Calculations on the (100) surface of Rh3In (space group I4/mmm, No. 139) (7.9 Å thin film) with r2SCAN+SOC yield a density of states within about 0.2 eV of the Fermi energy of 1.163 states/eV per atom.